{"compound": "chalcopyrite silver aluminum selenide", "method": "HSE06@PBE", "calculated lowest direct bandgap [eV]": 2.201, "experiment": "band gap = 2.55 eV (chalcopyrite)"}
{"compound": "GeSi₂", "space_group": "Imm2", "method": "GLLB-SC", "calculated lowest direct bandgap [eV]": 1.449}